Simulation summary

ScCl2 + H → ScCl + HCl reaction with all species adsorbed on Al/Sc-terminated Al3Sc(111)
functional: RPBE//rev-vdW-DF2
remark: this method puts whole depositions too far uphill
ΔE_rxn (species adsorbed separately): 2.52 eV

the reaction Ru(dmbd)(CO)* → Ru(dmbd)* + CO* on Ru(10-15), dmbd: 2,3-dimethylbutadiene
functional: optB88-vdW//rev-vdW-DF2
remark: this method puts whole depositions too far uphill
ΔE_rxn (species adsorbed separately): -0.08 eV

Si(110), with one F on each top Si atom, etch step (*Si)(*SiF)SiF2 + H(g) → (*Si)SiHF2 + *SiF• (H• breaking the Si-Si chain bond; once the site has reacted with 1 F2), 1.25 nm² cell
functional: HSE06-D3(BJ)//r²SCAN+rVV10 with a ωB97M-V cluster correction
remark: not checked against measurements
energy of the product state with respect to the non-interacting reactants: -1.28 eV

the reaction Ti(C2H5)F3* → Ti(C2H4)F3* + H* on Al-terminated Al3Ti(110)
functional: rev-vdW-DF2
remark: this method puts whole depositions too far uphill
ΔE_rxn (species adsorbed separately): 0.43 eV

the reaction CH3CC* → CH2CC* + H* on Mo(111)
functional: r²SCAN+rVV10//rev-vdW-DF2
remark: not checked against measurements
ΔE_rxn (species adsorbed separately): -0.41 eV

reaction Pt(acac)2* → Pt(acac)* + acac* on Si-terminated PtSi(011) (axes b < a < c), acac: acetylacetonate
functional: optB88-vdW//rev-vdW-DF2
remark: this method puts whole depositions too far uphill
ΔE_rxn (species adsorbed separately): -3.17 eV

otherwise clean pseudomorphic Si0.5Ge0.5(001)-2×1 on Si (−2.0% in-plane strain), reaction Cl* + H* → HCl(g) (recombinative desorption) at neighbouring atoms of two dimers in one row (Si-Cl and Si-H), 2.36 nm² cell
functional: rev-vdW-DF2//r²SCAN+rVV10
remark: not checked against measurements; one random arrangement of the alloy
energy of reaction to the separated products: 2.38 eV
ΔEr to the adsorbed product state, prior to desorption: 2.01 eV
desorption energy of the volatile product: 0.38 eV

splitting of surface-bound HCHO into surface-bound HCO and one hydrogen adatom on the nickel/silicon-terminated (010) face of NiSi (b the shortest axis, c the longest)
functional: optB88-vdW//rev-vdW-DF2
remark: not checked against measurements
ΔE_rxn (species adsorbed separately): 0.33 eV

the reaction Ta(NH)I2* → TaNI2* + H* on N-terminated ε-TaN(10-11)
functional: r²SCAN+rVV10//rev-vdW-DF2
remark: this method puts whole depositions too far uphill
ΔE_rxn (species adsorbed separately): -0.68 eV

elementary step RhO(CH2CHCH2)* + * → Rh(CH2CHCH2)* + O* on Rh(111)
functional: optB88-vdW//rev-vdW-DF2
remark: this method puts whole depositions too far uphill
ΔE_rxn (species adsorbed separately): -0.04 eV

amorphous HfO2 with 6.7 OH per nm², reaction HfCl4 → HfCl3* + Cl* at a full inhibitor layer of ethanethiol (bound by EtSH + OH* → C2H5S* + H2O; 3.3 per nm²), 1.19 nm² cell
functional: ωB97M-V//r²SCAN+rVV10
remark: not checked against measurements; one patch of a glass that a learned potential made
energy of the adsorbed products relative to the separated reactants: -1.42 eV

methylated a-SiO2 representing SiOCH, with surface densities of 2.8 nm⁻² for Si-CH3 and 1.4 nm⁻² for OH, reaction [C2H3O2]* + Ru(acac)3 → acac* + [C2H3O2]Ru(acac)2 (Ru(acac)3 = tris(acetylacetonato)ruthenium) at a full inhibitor layer of acetic acid (bound by AcOH + OH* → C2H3O2* + H2O; 0.7 per nm²), 1.45 nm² cell
functional: r²SCAN+rVV10
remark: not checked against measurements; one patch of a glass that a learned potential made; the slab may have a lower form
ΔE_rxn (separated reactants → separated products): 0.60 eV

the reaction IrH(CO)2* → IrH(CO)* + CO* on Ir(111)
functional: r²SCAN+rVV10//rev-vdW-DF2
remark: this method puts whole depositions too far uphill
ΔE_rxn (species adsorbed separately): -0.22 eV

amorphous Si3N4, surface groups: 4.3 NH2/nm² + 4.3 NH/nm², reaction [C2H3O2]* + MoCl5 → Cl* + [C2H3O2]MoCl4 at a full inhibitor layer of acetic acid (bound by AcOH + NH2* → C2H3O2* + NH3; 4.3 per nm²), 1.16 nm² cell
functional: HSE06-D3(BJ)//r²SCAN+rVV10
remark: not checked against measurements; its edge-sharing tetrahedra may be unusually reactive; one patch of a glass that a learned potential made; the slab has a lower form
energy of the adsorbed products relative to the separated reactants: -0.39 eV
ΔE_rxn (separated reactants → separated products): 0.06 eV

clean germanium (100) surface with buckled dimers in a p(2×2) arrangement, etch step Br2(g) → 2 Br (each on 1 Ge) (Br2 breaking its Br-Br bond), 1.28 nm² cell
functional: HSE06-D3(BJ)//r²SCAN+rVV10
remark: not checked against measurements
energy of the product state with respect to the non-interacting reactants: -3.87 eV

unmodified α-Al2O3(0001) surface, etch step *OH + *OH → *O + H2O(g) (H2O forming from OH and a neighbouring OH; once the site has reacted with 2 HCl), 1.37 nm² cell
functional: RPBE//r²SCAN+rVV10
remark: not checked against measurements; the initial surface may have a lower form
E_rxn to the isolated products: 1.61 eV
reaction energy with the products still adsorbed: 1.09 eV